Within DFT (PBEsol), a K adatom on Cu(100) (remark: the same calculation in r2SCAN+rVV10 missed its lab check on metal adatoms) is found to have an adsorption energy from the free atom (negative if bound) of -2.206 eV.